| formula | space group | case | method | remark | initial-state Zr 3d core-level binding energy shift relative to the pristine crystal for an atom 1.9 Å from the defect center [eV] | initial-state Zr 3d core-level binding energy shift relative to the pristine crystal for an atom 2.6 Å from the defect center [eV] | initial-state Zr 3d core-level binding energy shift relative to the pristine crystal for an atom 2.9 Å from the defect center [eV] | initial-state Zr 3d core-level binding energy shift relative to the pristine crystal for an atom 3.0 Å from the defect center [eV] | initial-state Zr 3d core-level binding energy shift relative to the pristine crystal for an atom 3.6 Å from the defect center [eV] | Zr 3d binding energy shift from the defect-free crystal in the initial-state approximation, for one atom 4.3 Å from the defect centre (lower value of 2 site types at this distance) [eV] |
|---|---|---|---|---|---|---|---|---|---|---|
| monoclinic ZrO2 | P21/c | Cl on O's site next to a vacancy of O, charge -1, on the O site with 3 Zr at 2.05 to 2.16 Å | r²SCAN | such values missed their lab check, which had only other elements | -1.53 | -0.31 | -0.67 | 0.11 | -0.01 | -1.00 |